sixth transition state in the aqueous cleavage of the Si-N bond of Si(NH2)2F-N(SiH3)2 (a cluster model of silicon nitride) by acid hydrolysis with H3O⁺, 3 further explicit waters, etchant at 1 mol/L, associative path; at this point: Si-N breaks by ωB97M-V/SMD//B3LYP-D4 => WBI of the Si–N bond to the leaving group 0.12, IAO charge on the central Si atom 1.86 e, IAO charge q(N) of the leaving atom -1.14 e
the second intermediate in the aqueous cleavage of the Si-N bond of Si(NH2)3-N(SiH3)2 (a cluster model of silicon nitride) by NH2OH (by its O), 3 further explicit waters, etchant at 1 mol/L, associative path; at this point: adduct by ωB97M-V/SMD//B3LYP-D4 => WBI of the Si–N bond to the leaving group 0.65, IAO charge on the central Si atom 1.72 e, IAO charge q(N) of the leaving atom -1.34 e, Wiberg index of the Si–O bond just formed 0.69